First-principles data

Calculations on a Ba dopant on a La site in cubic CaLaPdCu in F-43m (1 in every 8 substituted) with HSE yield a density of states N(E) averaged over approximately E_F ± 0.4 eV of 0.538 states/eV per atom.
Calculations on Cl substituting for S in Hf3SSe3Te2 in P3m1 (1 in 4) with r2SCAN+D3(BJ) yield a density of states N(E) averaged over approximately E_F ± 0.4 eV of 0.252 states/eV per atom.
With rev-vdW-DF2, we obtain for antiperovskite copper palladium nitride a density of states N(E) averaged over approximately E_F ± 0.4 eV of 0.121 states/eV per atom.
With HSE, we obtain for tetragonal Y2Au3AgGa4 in P-4m2 a density of states N(E) averaged over approximately E_F ± 0.4 eV of 0.384 states/eV per atom.
With rev-vdW-DF2, we obtain for a Zr dopant on a Ta site (site 3 of 4) in rhombohedral HfTa2WC4 in R3m (25% Zr doping) a density of states N(E) averaged over approximately E_F ± 0.4 eV of 0.299 states/eV per atom.
With v2-sregTM, we obtain for an Al dopant on a Co site (site 3 of 4) in trigonal Co4Ni3Cu3 in P3m1 (25% Al doping) a density of states N(E) averaged over approximately E_F ± 0.4 eV of 0.876 states/eV per atom, an electron spin polarization in an energy window around E_F of -46.71 %, a total magnetization of the cell of 5.699 μ_B and a maximum site-projected spin moment of 1.767 μ_B.
Calculations on a neutral W-on-Al antisite (site 1 of 6) in TiNbW2Al12 in Pmmm (32-atom cell) with GGA-PBEsol yield a density of states N(E) averaged over approximately E_F ± 0.4 eV of 0.360 states/eV per atom.
With BLYP, we obtain for a neutral Ru vacancy (13-fold site) in WRu3Si2 in P4/mmm (24-atom cell) a density of states N(E) averaged over approximately E_F ± 0.4 eV of 0.465 states/eV per atom.
Calculations on Sb substituting for Sn (next to 1 Ge, 1 Si and 2 Sn) in SnGe2Si4 in P1 (1 in 4) with LDA yield a density of states N(E) averaged over approximately E_F ± 0.4 eV of 0.194 states/eV per atom.
With optB88-vdW, we obtain for rhombohedral BaMg2Zn2Ge2 in R-3m a density of states N(E) averaged over approximately E_F ± 0.4 eV of 0.249 states/eV per atom.
Calculations on a neutral Sb vacancy (4-fold site) in Sr2Ir4SnSb3 in P-4m2 (30-atom cell) with r2SCAN+SOC yield a density of states N(E) averaged over approximately E_F ± 0.4 eV of 0.579 states/eV per atom.
Calculations on orthorhombic Ag4Zn8Ga in Pmm2 with HSE yield a density of states N(E) averaged over approximately E_F ± 0.4 eV of 0.222 states/eV per atom.
Calculations on a neutral Ta-on-Rh antisite in Ta3Rh in Pm-3n (32-atom cell) with r²SCAN yield a density of states N(E) averaged over approximately E_F ± 0.4 eV of 0.611 states/eV per atom.
Calculations on a neutral Ir interstitial in rhombohedral Y4RuIr2 in R-3m (28-atom simulation cell) with HSE yield a density of states N(E) averaged over approximately E_F ± 0.4 eV of 0.366 states/eV per atom.
With r2SCAN+D3(BJ)-ATM+SOC, we obtain for V2Pd8As in P-1 a density of states N(E) averaged over approximately E_F ± 0.4 eV of 0.693 states/eV per atom.
Calculations on a Sb dopant on a P site (9-fold site) in hexagonal MgCo6P4 in P-6m2 (1 in every 12 substituted) with HSE yield a density of states N(E) averaged over approximately E_F ± 0.4 eV of 0.395 states/eV per atom.
Calculations on Hf substituting for W in TaWMo3N5 in P3m1 (1 in 4) with r²SCAN yield a density of states N(E) averaged over approximately E_F ± 0.4 eV of 0.437 states/eV per atom.
With optB88-vdW, we obtain for a neutral Zn-on-Pt antisite in tetragonal SrMgPt2Zn in I-4m2 (25-atom simulation cell) a density of states N(E) averaged over approximately E_F ± 0.4 eV of 0.383 states/eV per atom.
With mBEEF, we obtain for a neutral missing Ba atom (13-fold site) in orthorhombic Ba7Al4Ge9 in Fmm2 (40-atom simulation cell) a density of states N(E) averaged over approximately E_F ± 0.4 eV of 0.261 states/eV per atom.
Calculations on In substituting for Mo in Nb2MoReSe8 in Pmm2 (1 in 4) with r2SCAN+rVV10 yield a density of states N(E) averaged over approximately E_F ± 0.4 eV of 0.438 states/eV per atom.
With GGA-PBEsol, we obtain for hexagonal Zr5CoSb3 in P63/mcm a density of states N(E) averaged over approximately E_F ± 0.4 eV of 0.710 states/eV per atom.
Calculations on a neutral missing Se atom (next to 3 Co and 1 Cu) in tetragonal CuFeCo4Se8 in I-4m2 (28-atom simulation cell) with EV93 (remark: not the ground state; doubtful) yield a density of states N(E) averaged over approximately E_F ± 0.4 eV of 0.571 states/eV per atom, an electron spin polarization in an energy window around E_F of -11.93 %, a total magnetization of the cell of 5.26 μ_B and a maximum site-projected spin moment of 2.935 μ_B.
With r²SCAN, we obtain for a Te dopant on a Se site (site 2 of 2) in triclinic La6IrP2Se3 in P-1 (1 in every 9 substituted) a density of states N(E) averaged over approximately E_F ± 0.4 eV of 0.536 states/eV per atom.
With r2SCAN+SOC, we obtain for Ba8IrO2 in P-1 a density of states N(E) averaged over approximately E_F ± 0.4 eV of 0.843 states/eV per atom.
With WC, we obtain for a neutral missing Bi atom in rhombohedral Sc8Bi3AsTe4 in R-3m (32-atom simulation cell) a density of states N(E) averaged over approximately E_F ± 0.4 eV of 0.632 states/eV per atom.
With GGA-PBEsol, we obtain for monoclinic PdPt9Al6 in Cm (dopants close together) a density of states N(E) averaged over approximately E_F ± 0.4 eV of 0.293 states/eV per atom and a pair interaction energy (negative = attractive) of 0.011 eV.
Calculations on orthorhombic YIn7P8 in Fmmm (dopants close together) with r²SCAN yield a density of states N(E) averaged over approximately E_F ± 0.4 eV of 0.399 states/eV per atom.
With HSE, we obtain for a neutral O interstitial in TiTa5W6 in C2/m (24-atom cell) a density of states N(E) averaged over approximately E_F ± 0.4 eV of 0.540 states/eV per atom.
Calculations on a Ge dopant on a Sn site (site 2 of 2) in monoclinic MgSn4Se5 in C2/m (1 in every 12 substituted) with r²SCAN yield a density of states N(E) averaged over approximately E_F ± 0.4 eV of 0.045 states/eV per atom.
With TM, we obtain for an Y dopant on a Zr site (site 2 of 2) in D024 ZrPt3 in P63/mmc (1 in every 8 substituted) a density of states N(E) averaged over approximately E_F ± 0.4 eV of 0.344 states/eV per atom.
Calculations on tetragonal Nb5Te4 in I4/m with GGA-PBEsol yield a density of states N(E) averaged over approximately E_F ± 0.4 eV of 0.615 states/eV per atom.
With r²SCAN, we obtain for tetragonal MnN (manganese mononitride) in I4/mmm a density of states N(E) averaged over approximately E_F ± 0.4 eV of 0.302 states/eV per atom and a maximum site-projected spin moment of 3.445 μ_B. Experiment gives MnN (θ, tetragonally distorted rocksalt, I4/mmm) an ordered moment of 3.3 μB (for Mn, 298 K, neutron powder diffraction).